{"formula": "Rh4CuZnO8", "sg": "F-43m, No. 216", "xc": "MACE-MPA-0 (machine-learned potential)", "average volume per atom [Å3/atom]": 11}